Simulation summary

Crystal	Space group	System	Theory	Remark	Result
6H-Ru2Ba3LiO9	-	-	revPBE	not the ground state; doubtful: it includes the strain energy of another functional's geometry	ΔEf -1.90 eV atom⁻¹
CoMnP	No. 189	-	LDA	-	maximum local spin moment 2.355 μB
zinc-blende Si0.5Ge0.5	No. 216	(110) surface, hydrogen-terminated film, 9.8 Å thick	HSE06@PBE	-	conduction band minimum below the vacuum level 3.18 eV
B2 FeCo	-	(110) surface, 12.1 Å slab	r2SCAN	-	net magnetization 2.38 μ_B/atom
2H-CuScO2	No. 194	(11-20) surface, 8.0 Å slab	PBE	-	conduction band minimum below the vacuum level 2.05 eV
WMoGe2Si2	No. 109	-	PBE	-	density of states within about 0.4 eV of the Fermi energy 0.179 states/eV per atom
ordered NbS1.5Se0.5	No. 156	neutral Se-site vacancy (V_Se), vs. pure elements, 24 atoms/cell	PBE+D3(BJ)	-	E_f 2.17 eV
InGaNAs	P3m1	(11-20) surface, 7.4 Å film	r2SCAN	doubtful: it includes the strain energy of another functional's geometry	surface formation energy -0.13 J/m2